{"compound": "gas-phase ligand exchange between MoOCl4 and BH3 to form MoH(O)Cl3 and BH2Cl", "method": "ωB97M-V//ωB97X-D3(BJ)", "remark": "not checked against measurements", "enthalpy change from reactants to products at 298 K [kJ mol⁻¹]": -58.8, "Gibbs free energy of the products relative to the reactants at 100 °C and 1 bar [kJ mol⁻¹]": -70.7, "Gibbs free energy of the products relative to the reactants at 200 °C and 1 bar [kJ mol⁻¹]": -73.9, "Gibbs free energy of the products relative to the reactants at 300 °C and 1 bar [kJ mol⁻¹]": -77.0, "Gibbs free energy of the products relative to the reactants at 400 °C and 1 bar [kJ mol⁻¹]": -80.0}
{"compound": "wurtzite Al0.75Sc0.25N:Si with 6.25% cation-site substitution and 2.08% of cation sites vacant for charge compensation", "system": "(0001) film at -3% biaxial strain, one quasi-random Al32Sc12Si3N48 cell", "method": "r2SCAN+rVV10", "mean Z*_⊥(N), perpendicular to c [e]": -2.70, "mean Born effective charge of nitrogen parallel to the c axis [e]": -2.82}
{"compound": "gaseous GaMe2(NMe3)", "system": "name: dimethyl(trimethylamine)gallium", "method": "PBE0-D3(BJ)//ωB97X-D3(BJ)", "remark": "not checked against measurements", "VIE [eV]": 5.79, "IE_ad [eV]": 4.71, "EA_ad [eV]": 0.39, "vertical detachment energy (VDE) of the anion [eV]": 0.85}
{"compound": "HF2⁻ attack on a Si(OH)3-OSi(OH)3 cluster representing SiO2 with Si–O bond rupture in aqueous medium", "system": "3 further explicit waters, etchant at 1 mol/L, associative path", "method": "PBE0-D3(BJ)/SMD//B3LYP-D4", "remark": "this method missed its lab check", "relative Gibbs energy of the post-reaction complex (25 °C, separated reactants as zero) [kJ mol⁻¹]": -10.1}
{"compound": "AlN(10-10) surface terminated by one NH2 per top-layer Al and one H per top-layer N", "system": "reaction N-H* + AlMe3 → N-AlMe2* + CH4 (first ligand exchange), 0.93 nm² cell", "method": "r2SCAN+rVV10", "remark": "not checked against measurements; other bonds change too", "reaction energy after desorption of the gaseous product, relative to the separated reactants [eV]": -1.27, "reaction energy excluding product desorption (separated reactants to adsorbed products) [eV]": -1.21}
{"compound": "amorphous In-Ga-Zn-O (In:Ga:Zn = 1:1:2)", "system": "O atom (bonded to 1 In, 1 Ga and 2 Zn; 3.41 Å from the defect) at interstitial H (charge -1; as a hydroxyl; nearest metals Zn at 2.6 Å, Zn at 2.6 Å, Ga at 2.6 Å, Ga at 2.6 Å and In at 2.9 Å)", "method": "r2SCAN", "remark": "such values missed their lab check; a learned potential made the glass; metals trap two of the electrons, and in HSE06 such forms are almost never as stable as charge +1; includes a lasting rearrangement of the glass", "C_Q(¹⁷O) [MHz]": 3.81, "quadrupole asymmetry parameter η": 0.28}
{"compound": "CH2CCCH* fragmentation step giving CH2CC* + CH* on an Rh(211) slab", "method": "harmonic transition-state theory on rev-vdW-DF2", "remark": "this method missed its lab check on barriers", "log₁₀ of the forward rate constant k_f (s⁻¹) at 200 °C": 1.2, "log₁₀ of the forward rate constant k_f (s⁻¹) at 300 °C": 3.3, "log₁₀ of the forward rate constant k_f (s⁻¹) at 400 °C": 4.8, "log10 k_b (s⁻¹ per site, unit coverages) at 300 °C": -2.1}
{"compound": "reaction Ru(chd)(CO)3* + O* → Ru(chd)(CO)2* + CO2* on Ru(0001) precovered with 5.0 O per nm²", "system": "1.59 nm² cell, chd: 1,3-cyclohexadiene", "method": "harmonic transition-state theory on RPBE//rev-vdW-DF2", "remark": "the barrier may be too low, as DFT didn't follow the whole path; DFT didn't follow the whole path; may be too fast, as any rise to the separated fragments isn't counted", "log10 of the forward reaction rate per site in s⁻¹ at unit coverages and 200 °C": -3.7, "log10 of the forward reaction rate per site in s⁻¹ at unit coverages and 300 °C": -0.8, "log10 of the forward reaction rate per site in s⁻¹ at unit coverages and 400 °C": 1.3}